hexagonal NbNiB (P-62m) by MS1 (remark: doubtful: it includes the strain energy of another functional's geometry) → formation energy -0.50 eV/atom
rhombohedral RbLi2AsBr6 (R-3) by PET-OMat-S (machine-learned potential) → formation energy -1.29 eV/atom
TiCoCuSn (F-43m) by r²SCAN → formation energy -0.21 eV/atom
monoclinic ZnHgSeTe (Cm) by HSE06 → formation energy -0.47 eV/atom
CsAlC2S3O3 (P1) by r²SCAN → formation energy -1.18 eV/atom
orthorhombic Na<sub>2</sub>GeBrCl<sub>3</sub> (Amm2) by HSE06 → formation energy -1.40 eV/atom
delafossite AgAlO<sub>2</sub> (R-3m) by SevenNet-l3i5+D3(BJ) (machine-learned potential) → formation energy -2.01 eV/atom
rhombohedral Ga<sub>5</sub>P<sub>4</sub>Sb (R3m) by MS0 → formation energy -0.32 eV/atom
TaMo4CN4 (P3m1) by HSE06 (remark: doubtful: it includes the strain energy of another functional's geometry) → formation energy -0.47 eV/atom
rhombohedral Li<sub>4</sub>NBr (R-3m) by HSE06 → formation energy -0.85 eV/atom
Sr2BiNbO6 (R-3) by r²SCAN → formation energy -2.68 eV/atom
orthorhombic BaSeI (Immm) by PBEsol → formation energy -1.71 eV/atom
rhombohedral La<sub>2</sub>ZnTiO<sub>6</sub> (R-3) by r²SCAN → formation energy -3.26 eV/atom
cubic MgZrZn<sub>2</sub> (Fm-3m) by PBEsol → formation energy -0.21 eV/atom
tetragonal Ba<sub>2</sub>AuAlO<sub>4</sub> (P4/mmm) by PBEsol → formation energy -2.36 eV/atom
orthorhombic Ta<sub>3</sub>CN<sub>2</sub> (Ima2) by r²SCAN → formation energy -1.05 eV/atom